Calculated properties

1. thermal ALD of Ir on Ir(211) from Ir(acac)3, then Si2H6, doses: 10 Pa for 2 s then 100 Pa for 10 s, with 5 s purges, acac: acetylacetonate: a mean-field microkinetic model on r²SCAN+rVV10//rev-vdW-DF2 (worse than guessing on published processes) (remark: this model missed its lab check; every site acts as a step edge in the model; the model has no sink for the precursor's carbon, so any that stays limits growth; no growth of Ir, with solid Ir3Si5 favoured; that may be false, as this functional puts deposition too far uphill) net Ir growth per cycle at 100 °C 0.00 atoms/nm², net Ir growth per cycle at 200 °C 0.00 atoms/nm², net Ir growth per cycle at 300 °C 0.00 atoms/nm², net Ir growth per cycle at 400 °C 0.00 atoms/nm²